Calculated properties

Compound  System  Functional  Remark  Result
bare W(110)  reaction Hf(NMe2)4 → C8H23HfN4* + H* (by C-H scission; Hf(NMe2)4 = tetrakis(dimethylamido)hafnium) at a full inhibitor layer of dichlorodimethylsilane (bound by SiMe2Cl2 → SiC2H6* + 2 Cl*; 2.0 per nm²), less one molecule per cell,, 1.48 nm² cell  r²SCAN+rVV10  not checked against measurements  apparent barrier (transition state vs. separated reactants) -0.73 eV; transition-state energy relative to the adsorbed state 0.37 eV; transition-state destabilization by the inhibitor (positive if raised), inhibited minus uninhibited surface at their respective best sites 2.89 eV; reaction energy to the adsorbed products, relative to the separated reactants -1.03 eV
hydroxyl-covered (-111) face of monoclinic-phase HfO2 with 2.3 singly coordinated and 2.3 bridging OH species per nm²  tetrakis(dimethylamido)hafnium adsorbed on a full inhibitor layer of (dimethylamino)trimethylsilane (bound by SiMe3(NMe2) + H* → SiC3H9* + C2H7N; 3.1 per nm²), 1.31 nm² periodic slab model  HSE06-D3(BJ)//r²SCAN+rVV10  not checked against measurements  adsorption energy for molecular (undissociated) adsorption, negative if favorable -0.75 eV
TiN(100) (clean surface)  reaction LaCp3 → La(C5H5)2* + C5H5* (LaCp3 = tris(cyclopentadienyl)lanthanum) at a full inhibitor layer of butanethiol (bound by BuSH → C4H9S* + ½ H2; 5.6 per nm²), less one molecule per cell,, 1.78 nm² periodic slab model  optB88-vdW//r²SCAN+rVV10  not checked against measurements; from a constrained structure, not a true saddle; the reference layer relaxed to a lower form  apparent barrier (transition state vs. separated reactants) 4.72 eV; transition-state energy relative to the adsorbed state 5.76 eV; transition-state destabilization by the inhibitor (positive if raised), inhibited minus uninhibited surface at their respective best sites 5.55 eV
NH2-terminated α-cristobalite SiO2(101) (4.9 NH2/nm²)  reaction N-H* + Ru(tmm)(CO)3 → N-Ru(CO)3(tmm·H)* (Ru(tmm)(CO)3 = tricarbonyl(trimethylenemethane)ruthenium), 1.63 nm² supercell, gas pressure 10 Pa  transition-state theory on ωB97M-V//r²SCAN+rVV10  r2SCAN+rVV10 missed its lab check on sticking probabilities; a lower path may exist; the product can fall back, so it assumes a further step that takes 1 s; the slab has a lower form; the surface is metastable, as it has a lower form; with estimated vibrations  log10 of the net rate per site in s⁻¹ at 150 °C, ignoring competing reactions -10.4; log10 of the net rate per site in s⁻¹ at 250 °C, ignoring competing reactions -10.9; log10 of the net rate per site in s⁻¹ at 350 °C, ignoring competing reactions -11.3; log10 of the net rate per site in s⁻¹ at 450 °C, ignoring competing reactions -11.6
Ru(0001) (clean surface)  bis(cyclopentadienyl)dimethylhafnium adsorbed on a full inhibitor layer of 3-hexyne (bound by hexyne → C6H9* + ½ H2; 3.2 per nm²), 1.57 nm² periodic slab model  r²SCAN+rVV10  not checked against measurements  adsorption energy for molecular (undissociated) adsorption, negative if favorable -0.68 eV